Task: estimate the r2SCAN+rVV10 result for an F atom (bonded to Sn, and to Cu of the surface; one of 3 alike) of intact adsorbed SnF4 on clean Cu(111) (adsorption density 1.14 nm⁻²) (remark: partly dissociated, with a bond stretched by over 18%).
Answer: d(F–Sn) 2.10 angstrom, d(F–Cu_surf) 2.01 angstrom and Δz above the uppermost heavy atom of the adsorbate-free surface 2.0 angstrom